Simulation summary

| Crystal | Space group | Theory | Nearest neighbours (Pt–Sn) [Å] | Nearest neighbours (Y–Pt) [Å] | Nearest neighbours (Gd–Pt) [Å] |
|---|---|---|---|---|---|
| GdYPt4Sn2 | P-6m2 | r²SCAN | 2.74 | 3.00 | 3.01 |